Simulation summary

## SrNi4Ga2 intermetallic (I4/mcm, no. 140), (1 0 1) slab, 7.9 Å film
PBEsol results
density of states within about 0.2 eV of the Fermi level: 0.787 states/eV per atom

## Sn2Si5C6Ge (R3m), N substituting for C (site 4 of 6), 1 in 18
PET-OMat-S (machine-learned potential) results
substitution energy: 0.08 eV

## In4N3As (P3m1), (11-20) surface, 5.5 Å film
HSE06 results
electron affinity: 4.46 eV

## Pd5SnSi (P4/mmm)
SCAN+rVV10 results
density of states within about 0.4 eV of the Fermi level: 0.200 states/eV per atom